## ZrFe$_{3}$Si$_{2}$ (space group Pmmn, No. 59), wavelength: 633, thickness: 10
r2SCAN results
mean absorption of a small sphere in water from 400 to 700 nm: 14.2 μm² per μm³
mean absorption of a small sphere in water from 700 to 1350 nm: 5.1 μm² per μm³
mean ε2 of the transitions between bands from 800 to 2500 nm: 35.9

## ν-DyBO3 (space group P-1)
r2SCAN results
lattice thermal conductivity along a at 300 K by the Boltzmann equation in r2SCAN: 3.53 W/(m K)
lattice thermal conductivity along b at 300 K by the Boltzmann equation in r2SCAN: 3.26 W/(m K)
lattice thermal conductivity along c at 300 K by the Boltzmann equation in r2SCAN: 3.59 W/(m K)
free path beyond which half of the heat is carried at 300 K by the Boltzmann equation in r2SCAN: 21.5 nm
mean lattice thermal conductivity with one isotope of each element at 300 K by the Boltzmann equation in r2SCAN: 3.24 W/(m K)
share of the heat-carrying phonons' scattering that is by four-phonon collisions at 300 K by the Boltzmann equation in r2SCAN: 8.2 %

## Cu$_{6}$SnO$_{8}$ (space group Fm$\bar{3}$m, No. 225)
r²SCAN+U results
shear modulus: 42 GPa
Young's modulus: 114 GPa

## ScHf$_{3}$Zr$_{2}$ (space group P$\bar{6}$2m, No. 189)
Eliashberg theory (on r²SCAN's linear response, with PBEsol's spin-orbit correction) results
Sommerfeld coefficient γ in r2SCAN, with any correction for spin-orbit coupling: 9.98 mJ/(mol K²)
superconducting temperature by anisotropic Eliashberg theory in r2SCAN, with any correction for spin-orbit coupling: 0.0 K
electron-phonon coupling λ: 0.28
superconducting temperature by isotropic Eliashberg theory in r2SCAN, with any correction for spin-orbit coupling: 0.0 K
product of λ and the phonons' mean square energy in r2SCAN, with any correction for spin-orbit coupling: 70 meV²
logarithmic mean energy of the phonons that couple: 13.9 meV

## W$_{2}$C (space group Pbcn, No. 60)
PBEsol results
volume: 12.3 Å³ per atom

## TmCuMo$_{2}$O$_{8}$ (space group I$\bar{4}$, No. 82)
r2SCAN results
bulk modulus: 104 GPa

## LaIn$_{3}$N$_{4}$ (space group Cm, No. 8)
r2SCAN results
shear modulus: 34 GPa
Young's modulus: 94 GPa

## NaAg$_{3}$O$_{2}$ (space group Ibam, No. 72)
r²SCAN, harmonic results
top of the phonon spectrum by r2SCAN: 544 cm⁻¹
lowest phonon among the waves that double the cell (negative if imaginary) by r2SCAN: 29 cm⁻¹
ratio of the lowest phonon gap's upper edge to its lower (1 if there is no gap) by r2SCAN: 1.09
root-mean-square displacement of Ag along one axis at 0 K by r2SCAN: 0.0466 Å
mean frequency of Ag's vibrations by r2SCAN: 105 cm⁻¹
mean force constant of Ag by r2SCAN: 126 N/m